Rh₂CoSe₆ [No. 12], (110)-oriented surface, 14.3-Å-thick slab
functional: r²SCAN
⟨d_NN⟩: 2.385 Å
separation of the film's two opposite outermost atomic planes: 13.74 Å
smallest interatomic separation: 2.279 Å

In₃Ga₃P₄As₂ [No. 25]
functional: TASK
theoretical max. energy gap near E_F: 1.542 eV
theoretical energy gap between occupied and unoccupied states: 1.542 eV

SrIn₂SnO₆ [No. 146], Ba substituting for Sr (Ba_Sr), 1/4 substitution
functional: HSE
remark: doubtful: it includes the strain energy of another functional's geometry
substitution energy E_sub: 0.56 eV

YRu₂BP [No. 63]
functional: HSE
theoretical E_g: 0.00 eV

Ba6Au2Al [Fmmm], neutral Au interstitial, 27-atom cell
functional: HSE12s
average DOS within approximately ±0.4 eV of the Fermi level: 0.762 states/eV per atom

Ag₂InBS₄ [No. 82]
functional: GGA-PBEsol
min. optical phonon freq. at Γ (imag. as negative): 27.93 cm-1

Ir3Co [P-6m2], (11-20) surface, 4.0 Å film
functional: r²SCAN
total magnetic moment per atom: 0.84 Bohr magnetons per atom

Sc₃TiIr₄ [No. 123], (110)-oriented surface, 6.6-Å-thick slab
functional: GGA-PBEsol
E_surf: 2.08 J/m2

LaAu2GaSn [P4/nmm], (100) surface, 6.8 Å film
functional: r²SCAN
workfunction: 3.97 eV

MgLaPd₂Ge₂ [No. 164], (101̄0)-oriented surface, 15.0-Å-thick slab
functional: r2SCAN+SOC
workfunction: 4.39 eV

Y₆Rh₅Ga [No. 71], (001)-oriented surface, 21.7-Å-thick slab
functional: r2SCAN+rVV10
E_surf: 1.50 J/m2

Nb₃C₂ [No. 167], (0001)-oriented surface, 15.0-Å-thick slab
functional: HSE
remark: doubtful: it includes the strain energy of another functional's geometry
E_surf: 3.48 J/m2